[r2SCAN+U+rVV10] MnInAsO5 (space group P4/nmm): computed VBM–CBM gap = 1.8 eV
[DFT (r2SCAN)] Ag2Cu3O6 (space group P-1): energy above the convex hull of competing phases = 52 meV atom⁻¹, D(E_F) = 0.38 per eV per atom
[DFT (r2SCAN)] Ba2SrSc2O6(001) (space group I4/mmm): ionization potential (IP) = 3.8 eV
[r2SCAN+rVV10] GeV2O7 (space group C2/c): atomic volume = 10 Å^3/atom
[hybrid DFT (HSE06)] double perovskite Cs2NaEuF6: computed VBM–CBM gap = 5.2 eV
[hybrid DFT (HSE06)] CuO (space group Pbam): mean altermagnetic spin-splitting energy calculated with the HSE06 hybrid functional = 0.020 eV
[DFT (r2SCAN)] TiMoSi2 (space group P4/mbm): computed VBM–CBM gap = 0.0 eV
[DFT (r2SCAN)] YMnFeB2 (space group I-4m2): D_calc = 5.96 g/cc, energy above the convex hull of competing phases = 58 meV atom⁻¹, cohesion energy = 5.24 eV/atom, D(E_F) = 0.43 per eV per atom
[r2SCAN+rVV10] FeIn2Se4 (space group I-42m): atomic volume = 27 Å^3/atom
[DFT (r2SCAN)] GdCo (space group I4_1/amd): shear modulus of elasticity = 36 GPa, modulus of elasticity in tension = 93 GPa
[r2SCAN+rVV10] TeSeO (space group P-1): total magnetic moment per atom = 0.0 μ_B/atom
[DFT (r2SCAN)] hexagonal MnPtGa: stabilisation energy of spiral magnetic order with respect to the lowest-energy collinear order = 0.0 meV per magnetic atom, twist rate of the spin spiral = 0 ° per nm, angle away from parallel or antiparallel alignment for the spiral's nearest rotating spins = 0.00 °
[r2SCAN+rVV10] PtIn2Se5 (space group R-3m): atomic volume = 23 Å^3/atom
[DFT (r2SCAN)] V2(CN2)N2(010) (space group Cmc2_1): E_surf = 0.6 J m⁻²
[hybrid DFT (HSE06)] HgPd3Te4 (space group P-3m1): computed VBM–CBM gap = 0.0 eV
[DFT (r2SCAN)] Nb6Si (space group Cmcm): D_calc = 7.90 g/cc, energy above the convex hull of competing phases = 66 meV atom⁻¹, cohesion energy = 6.39 eV/atom, D(E_F) = 0.81 per eV per atom